{"formula": "LaAsO4", "sg": "I4_1/amd", "xc": "a learned potential, Reuss's bound at 300 K, on a structure that the potential relaxed and DFT didn't", "Reuss bulk modulus at 300 K by a learned potential [GPa]": 119.2}
{"formula": "Ti3Fe2Ga", "sg": "Fd-3m", "xc": "a learned potential, Reuss's bound at 300 K, on a structure that the potential relaxed and DFT didn't", "Reuss bulk modulus at 300 K by a learned potential [GPa]": 138.5}
{"formula": "NiSrCs2F6", "sg": "Fm-3m", "xc": "a learned potential, Reuss's bound at 300 K, on a structure that the potential relaxed and DFT didn't", "Reuss bulk modulus at 300 K by a learned potential [GPa]": 59.9}
{"formula": "Ta4CaO11", "sg": "P6_322", "xc": "a learned potential, Reuss's bound at 300 K, on a structure that the potential relaxed and DFT didn't", "Reuss bulk modulus at 300 K by a learned potential [GPa]": 189.2}
{"formula": "PdZr6As2", "sg": "P-62m", "xc": "a learned potential, Reuss's bound at 300 K, on a structure that the potential relaxed and DFT didn't", "Reuss bulk modulus at 300 K by a learned potential [GPa]": 130.8}
{"formula": "Sr6Mg23Bi", "sg": "Fm-3m", "xc": "a learned potential, Reuss's bound at 300 K, on a structure that the potential relaxed and DFT didn't", "Reuss bulk modulus at 300 K by a learned potential [GPa]": 27.7}
{"formula": "NiLiAsO4", "sg": "Imma", "xc": "a learned potential, Reuss's bound at 300 K, on a structure that the potential relaxed and DFT didn't", "Reuss bulk modulus at 300 K by a learned potential [GPa]": 144.5}
{"formula": "Ba2SrMoO6", "sg": "P21/c", "xc": "a learned potential, Reuss's bound at 300 K, on a structure that the potential relaxed and DFT didn't", "Reuss bulk modulus at 300 K by a learned potential [GPa]": 111.8}
{"formula": "HfGeO4", "sg": "I4_1/a", "xc": "a learned potential, Reuss's bound at 300 K, on a structure that the potential relaxed and DFT didn't", "Reuss bulk modulus at 300 K by a learned potential [GPa]": 240.0, "measured": "bulk modulus = 242 GPa"}
{"formula": "Pd7PmAs2", "sg": "Fm-3m", "xc": "a learned potential, Reuss's bound at 300 K, on a structure that the potential relaxed and DFT didn't", "Reuss bulk modulus at 300 K by a learned potential [GPa]": 145.8}